With PBE0-D3(BJ)/SMD//B3LYP-D4, we obtain for the wet-etch reaction in which liquid water breaks the Ge-Ge bond of germanium modeled as a Ge(GeH₃)(OH)₂-GeH₃ cluster (competing direct path, no adduct formed, not the lowest path found, 2 extra explicit waters, pure water) (remark: this method missed its lab check; ωB97M-V's barriers for Ge and SiGe are far above those from measured etch rates) a maximum Gibbs energy rise from the reactants or any minimum to a later transition state at 25 °C of 144.0 kJ/mol. Calculations on aqueous-phase Si–H bond scission in SiF₃-H by water (aided by H₃PO₄) (explicit solvation by 3 further H2O, 1 mol dm⁻³ etchant, by an associative mechanism) with PBE0-D3(BJ)/SMD//B3LYP-D4 (remark: this method missed its lab check) yield a maximum Gibbs energy rise from the reactants or any minimum to a later transition state at 25 °C of 63.9 kJ/mol and a per-bond log10 TST rate (rate in s⁻¹) for 1 M etchant at T = 25 °C of 1.6. With DLPNO-CCSD(T)/CBS//B3LYP-D4 plus ωB97M-V/SMD solvation, we obtain for the Zr-N bond-breaking reaction in wet etching of an oxidized zirconium nitride surface (modeled as the cluster ZrF₃-NH₂) by aqueous HCl (reactants plus 3 explicit H2O, preformed etchant complex conc. 1 M, incoming group attaches to the metal first) (remark: this method missed its lab check; the metal has fewer neighbors than in many solids, so may react far more easily than its film; the metal may hold too few waters; ωB97M-V's barriers on metals are below measured ones) a maximum Gibbs energy rise from the reactants or any minimum to a later transition state at 25 °C of 43.5 kJ/mol and a common logarithm of the transition-state theory (TST) rate per bond per second with 1 molar pre-associated etchant at 25 °C of 5.2. Calculations on HF/H₃PO₄ attack on the Si–O bond of Si(NH₂)₂(OH)–OSiH₃ (SiON cluster model) in water (1 M pre-complexed etchant, +3 explicit H2O, associative route) with LC-ωPBE-D3(BJ)/SMD//B3LYP-D4 (remark: this method missed its lab check; probably overstates the barrier, as another protonated group would leave first) yield a Gibbs energy of activation at 25 °C taken as the largest increase from the reactants or any preceding minimum on or off the reaction path of 70.6 kJ/mol and a common logarithm of the transition-state theory (TST) rate per bond per second with 1 molar pre-associated etchant at 25 °C of 0.4. With PBE0-D3(BJ)/SMD//B3LYP-D4, we obtain for the oxidation of the Ge-Ge bond in the Ge(OH)₃-GeH₃ cluster (a model for germanium) by H₂O₂ in the presence of HCl in aqueous medium (3 further explicit waters, etchant at 1 mol/L, its parts already together, a second alternative to the lowest path found, multistep oxidation) (remark: this method missed its lab check; rough, as a constrained structure stands in for a saddle; ωB97M-V's barriers for Ge and SiGe are far above those from measured etch rates) a maximum Gibbs energy rise from the reactants or any minimum to a later transition state at 25 °C of 117.7 kJ/mol. Calculations on the aqueous cleavage of the In-O bond of InCl2(H2O)-OIn(OH)2(H2O) (a cluster model of In2O3) by water (3 further explicit waters, in pure water, hydrolysis) with r2SCAN-D4/SMD//B3LYP-D4 (remark: this method missed its lab check; the metal has fewer neighbors than in many solids, so may react far more easily than its film; the metal may hold too few waters; ωB97M-V's barriers on metals are below measured ones; forms with a further bridge, which can be much lower, were left out) yield a maximum Gibbs energy rise from the reactants or any minimum to a later transition state at 25 °C of 35.9 kJ/mol and a log10 of the per-bond transition state theory rate in s⁻¹ at 25 °C in pure H2O of 6.5. With PBE0-D3(BJ)/SMD//B3LYP-D4, we obtain for aqueous-phase Si–Si bond scission in the SiHF₂-SiH₃ cluster model of Si through acid hydrolysis by H₃O⁺ (with 3 extra explicit water molecules and 1 M etchant, via a direct route with no adduct, other than the lowest route identified) (remark: this method missed its lab check; probably too high, as the hydronium must stay beside the bond) a maximum Gibbs energy rise from the reactants or any minimum to a later transition state at 25 °C of 151.9 kJ/mol. Calculations on the aqueous cleavage of the Si-N bond of SiF2-NH in the ring SiF2NH(SiH2NH)3 (a cluster model of silicon nitride) by HF (3 further explicit waters, etchant at 1 mol/L, associative path) with ωB97M-V/C-PCM//B3LYP-D4 (remark: this method missed its lab check; ωB97M-V's Si-N barriers are far below those from measured etch rates) yield a maximum Gibbs energy rise from the reactants or any minimum to a later transition state at 25 °C of 47.0 kJ/mol and a per-bond log10 TST rate (rate in s⁻¹) for 1 M etchant at T = 25 °C of 4.6.